According to r²SCAN+U+rVV10, monoclinic Mn₃Br₈ in C2/c, no. 15 has a net magnetic moment of 1.18 μB/atom.

According to PBEsol+DMFT at 600 K with a fixed double counting, BaFeZnAs2 in P4/nmm (double counting: fixed, kelvin: 600) has a magnetic ions' share of the states at the poorer edge of the gap by DMFT, taken as 0 if there is no gap or a wide band sets it of 0.00 %.

At the r²SCAN+rVV10 level, rhombohedral AgZn₂InSe₄ in R3m, no. 160 shows a volume of 22.5 Å³/atom.

At the r2SCAN level, rhombohedral Cu₂GaGe in R3̄m, no. 166 shows a density of 7.46 g/cm³, an energy above competing phases of 117 meV/atom, a cohesive energy of 3.60 eV/atom and a states at Fermi level of 0.30 per eV per atom.

According to r²SCAN+U, monoclinic Mn₃Fe₉O₁₆ in P2, no. 3 has a net magnetic moment of 0.68 μB/atom.

According to PBEsol+DMFT at 600 K, orthorhombic V₃(BO₃)₂ in Pnnm, no. 58 (double counting: following, bands: pbesol, kelvin: 600) has a share of one kind of magnetic ion in the states at the poorer edge of the gap by DMFT of 55 %.

According to HSE06, monoclinic B₄CN₄ in Cm, no. 8 has a calculated band gap of 2.38 eV.

According to r2SCAN, CaMgMnP2 in P3m1 has a formation energy of -1.04 eV/atom.

At the r²SCAN+rVV10 level, rhombohedral As₂Te₂Se in R3̄m, no. 166 shows a formation energy of -0.05 eV/atom.

At the HSE06 level, trigonal HgAs₂O₆ in P3̄1m, no. 162 shows a calculated least direct gap of 3.52 eV.

According to r²SCAN+rVV10, the (100) cubic Tl₃CuTeSe surface in I2₁3, no. 199 has a surface energy of 0.12 J/m2.

At the r2SCAN level, TiGa3Si2 in Imm2 shows a density of 5.10 g/cm³, an energy above competing phases of 35 meV/atom, a cohesive energy of 4.00 eV/atom and a states at Fermi level of 0.24 per eV per atom.